Ac1 Gd1 Lu1 N1 O3 (Pnma)
functional: r²SCAN
shear modulus: 73 GPa
Young's modulus: 187 GPa

Ag1 Al1 Ba1 Te4 Zn1 (I-4)
functional: r2SCAN+rVV10
shear modulus: 8 GPa
Young's modulus: 21 GPa

Ac1 As1 Se4 Sr4 (P4/nmm)
functional: r2SCAN+rVV10
shear modulus: 33 GPa
Young's modulus: 81 GPa

Ca1 In1 P1 Te1 (P63mc)
functional: r2SCAN+rVV10
shear modulus: 20 GPa
Young's modulus: 53 GPa

Hg1 S2 Se2 W2 (P63/mmc)
functional: r²SCAN
shear modulus: 23 GPa
Young's modulus: 57 GPa

Ta2MnCo5B2 (P4/mbm)
functional: r²SCAN
shear modulus: 149 GPa
Young's modulus: 374 GPa

chalcopyrite BeSiN2
functional: r²SCAN
shear modulus: 187 GPa
Young's modulus: 445 GPa

Ba1 F1 O2 Sc1 (P4/mmm)
functional: r²SCAN
shear modulus: 80 GPa
Young's modulus: 199 GPa

As12 Sb11 Te36 W1 (Pm)
functional: r2SCAN+rVV10
shear modulus: 17 GPa
Young's modulus: 42 GPa

Ba1 Ca1 Si1 (P4/nmm)
functional: r2SCAN+rVV10
shear modulus: 18 GPa
Young's modulus: 46 GPa

Bi1 K3 O3 (P213)
functional: r²SCAN
shear modulus: 11 GPa
Young's modulus: 28 GPa

Na1 Pb8 Sn18 Te27 (Fm-3m)
functional: r²SCAN
shear modulus: 25 GPa
Young's modulus: 63 GPa

Ge1 O6 Sr4 (R-3c)
functional: r²SCAN
shear modulus: 59 GPa
Young's modulus: 150 GPa

TlBiMn2O6 (R3)
functional: r2SCAN+rVV10
shear modulus: 31 GPa
Young's modulus: 75 GPa

As4 Hf1 Mg1 Sc2 (I4/mmm)
functional: r²SCAN
shear modulus: 59 GPa
Young's modulus: 146 GPa

Cl7 Cs1 Mg2 Rb2 (I4/mmm)
functional: r2SCAN+rVV10
shear modulus: 14 GPa
Young's modulus: 36 GPa

Cu1 Ir2 Rh2 (P-3m1)
functional: r²SCAN
shear modulus: 130 GPa
Young's modulus: 339 GPa

BaRu2Sb2 (I4/mmm)
functional: r2SCAN+rVV10
shear modulus: 38 GPa
Young's modulus: 97 GPa

As1 In3 Se3 (Pmn21)
functional: r2SCAN+rVV10
shear modulus: 15 GPa
Young's modulus: 40 GPa

Al1 As4 Cu1 Si2 (P-42m)
functional: r2SCAN+rVV10
shear modulus: 48 GPa
Young's modulus: 122 GPa

Sb2 Se3 (P21/c)
functional: r2SCAN+D4
shear modulus: 13 GPa
Young's modulus: 31 GPa

Cs1 O10 Rb1 Ti3 Y2 (P-1)
functional: r²SCAN
shear modulus: 42 GPa
Young's modulus: 101 GPa

La1 N5 Nb1 Ti3 (Pmmn)
functional: r²SCAN
shear modulus: 130 GPa
Young's modulus: 329 GPa

Mg3 Pt1 (Pm-3m)
functional: r²SCAN
shear modulus: 40 GPa
Young's modulus: 103 GPa